Computed values

r²SCAN run on gallium mononitride (GaN), B–vacancy complex (B_Ga–V_N), charge +1, atom: Ga with 3 N at 1.95 to 1.96 Å, 1.8 Å from the defect (remark: the vacancy's electrons may be shared out unevenly) finished: Bader charge of Ga (ground state) = 1.21 e, change in the Bader charge of Ga (from the perfect crystal) = -0.40 e
PBE0-D3(BJ)/SMD//B3LYP-D4 run on hydrolytic cleavage of the Si-Si bond of SiH2(OH)-SiH3 in liquid water (cluster model for Si), 3 further explicit waters, in pure water, direct path with no adduct (remark: this method missed its lab check; in ωB97M-V/SMD it lies below a neighboring minimum, so is no barrier from that side) finished: Gibbs energy of the second transition state relative to the separated reactants (2 H transfers, 25 °C) = 70.5 kJ/mol
DD-PBE0 on HSE06 geometries run on 4H-carborundum, F–vacancy complex (F_C–V_Si), 4H polytype, charge +1, spin 1, on the hexagonal site of Si and the quasi-cubic site of C, about Cs symmetry finished: net spin on all the C atoms = 1.87 electrons, net spin on all the F atoms = 0.00 electrons, net spin on all the Si atoms = 0.12 electrons
rev-vdW-DF2 run on surface-bound C2H6 on silicon-terminated tetragonal WSi2(112) finished: C-H bond length within the adsorbate = 1.10 Å, C-C bond length within the adsorbate = 1.53 Å
ωB97M-V/SMD//B3LYP-D4 run on first transition state in the aqueous cleavage of the Si-H bond of Si(OSiH3)3-H (a cluster model of silicon's native oxide) by H3PO4, 3 further explicit waters, etchant at 1 mol/L, associative path; at this point: Si-O forms and H transfer finished: Si-H Wiberg bond order (bond to the leaving group) = 0.83, intrinsic atomic orbital charge on the central Si = 1.61 e, intrinsic atomic orbital charge on the leaving H = -0.21 e, Si-O Wiberg bond order (forming bond) = 0.37
r²SCAN + Boltzmann transport with a constant mean free path run on LaRh2Si2 (space group I4/mmm), r2SCAN structure (remark: this method missed its lab check; a component's sign depends on the scattering that is assumed; the bands' parts of the mean Hall coefficient nearly cancel, so unequal scattering could change even its sign) finished: ordinary weak-field Hall coefficient at 295 K (negative if electron-like) (field along a) = 2.98 ×10⁻¹⁰ m³/C, ordinary weak-field Hall coefficient at 295 K (negative if electron-like) (field along c) = -4.42 ×10⁻¹⁰ m³/C, ordinary weak-field Hall coefficient at 295 K (negative if electron-like) (averaged over directions) = 0.509 ×10⁻¹⁰ m³/C
HSE06 ΔSCF on r²SCAN geometries run on a-InGaZnO (In:Ga:Zn = 2:1:2), O atom (of those within 4 Å) whose 1s level changes most at an O vacancy (charge +2) (remark: not checked against measurements; a learned potential made the glass; some sites include a lasting rearrangement of the glass) finished: scatter (1σ) of the core-level O 1s binding-energy shift (over 16 sites) = 0.53 eV
harmonic transition-state theory on r²SCAN+rVV10//rev-vdW-DF2 run on splitting of chemisorbed NH2 into adsorbed NH and a hydrogen adatom on Al-terminated RuAl(100) (remark: the same calculation in rev-vdW-DF2 missed its lab check on barriers) finished: log10 of the forward rate constant in s⁻¹ (200 °C) = -1.6, log10 of the forward rate constant in s⁻¹ (300 °C) = 0.9, log10 of the forward rate constant in s⁻¹ (400 °C) = 2.8, log10 of the backward rate constant in s⁻¹ (300 °C, per site at unit coverages) = 6.7
PBE0-D3(BJ)//ωB97X-D3(BJ) run on gas-phase ion-pair formation e⁻ + SnMeI3 → SnI3⁻ + CH3⁺ + e⁻ (remark: not checked against measurements) finished: thermochemical threshold energy at 0 K = 8.71 eV
r²SCAN run on H_i in low-density a-InGaZnO4 (ρ = 5.24 g/cm³), charge -1, as a hydroxyl whose O is bonded to Ga at 1.96 Å, Zn at 1.98 Å, with the next O 2.41 Å from H (remark: a learned potential made the glass; this method's wavenumbers just missed their lab check) finished: harmonic O-H stretch wavenumber = 3703 cm-1, O-H bond length = 0.968 Å, Bader charge of H = 0.59 e
CCSD(T)//ωB97X-D3(BJ) run on gas-phase ion-pair dissociation e⁻ + ZnCl2(NH3) → ZnCl(NH3)⁺ + Cl⁻ + e⁻ (remark: not checked against measurements) finished: thermochemical threshold energy at 0 K = 7.21 eV
rev-vdW-DF2 run on Al(CH3)BrCl adsorbed on Al/Sc-terminated Al3Sc(111) (remark: this method missed its lab check on binding energies; some starts fell apart, so it may be short-lived) finished: harmonic free energy of adsorption at 10 Pa (200 °C) = -0.54 eV, harmonic free energy of adsorption at 10 Pa (300 °C) = -0.27 eV, harmonic free energy of adsorption at 10 Pa (400 °C) = -0.02 eV
LAK on r²SCAN geometries run on a-InGaZnO (In:Ga:Zn = 1:2:1), O atom (bonded to 1 In, 2 Ga and 1 Zn; 2.83 Å from the defect) at an O vacancy holding two H (charge +2; as one H on metal and a hydroxyl; the missing O was bonded to 1 In, 2 Ga and 1 Zn; nearest metals Ga at 1.7 Å, Ga at 2.2 Å, In at 2.4 Å, Zn at 2.5 Å and Zn at 3.6 Å) (remark: such values missed their lab check; a learned potential made the glass) finished: quadrupole coupling C_Q of ¹⁷O = 1.77 MHz
PBEsol + Boltzmann transport with a constant mean free path run on tantalum heminitride (Ta2N) (space group P-31m), r2SCAN structure (remark: not checked against measurements) finished: transverse orbital magnetoresistance Δρ/ρ (averaged over three axes, with field times mean free path at 100 T nm) = 0.47 %, transverse orbital magnetoresistance Δρ/ρ (averaged over three axes, with field times mean free path at 1000 T nm) = 23 %, longitudinal orbital magnetoresistance Δρ/ρ (averaged over three axes, with field times mean free path at 100 T nm) = 0.18 %, longitudinal orbital magnetoresistance Δρ/ρ (averaged over three axes, with field times mean free path at 1000 T nm) = 9.5 %
PBEsol ΔSCF on r²SCAN geometries run on baddeleyite (zirconium(IV) oxide), Al–F complex (Al_Zr–F_i), charge -2, on the O site with 3 Zr at 2.05 to 2.16 Å, atom: O with 1 Al at 1.83 Å, 2 Zr at 2.07 to 2.09 Å and 1 F at 2.39 Å, 1.8 Å from the defect (remark: such values missed their lab check) finished: core-level O 1s binding-energy shift (relative to the same site in the perfect crystal) = -0.32 eV, core-level O 1s binding-energy shift (relative to the mean over O's sites in the perfect crystal) = -0.54 eV
r²SCAN+rVV10 run on SiOCN (amorphous, 11 at% H, model formula Si40O40N18C10H14), one CH4 molecule, at one cell's lowest site, centred 2.94 Å from the nearest atom of the undisturbed glass, closest contact H to H 2.45 Å, at rest (remark: the glass is a bond-switching model) finished: harmonic wavenumber of the guest with the glass held still (7th highest mode) = 1320 cm-1, harmonic wavenumber of the guest with the glass held still (8th highest mode) = 1310 cm-1, harmonic wavenumber of the guest with the glass held still (9th highest mode) = 1300 cm-1, harmonic wavenumber of the guest with the glass held still (10th highest mode) = 160 cm-1, harmonic wavenumber of the guest with the glass held still (11th highest mode) = 140 cm-1, harmonic wavenumber of the guest with the glass held still (12th highest mode) = 90 cm-1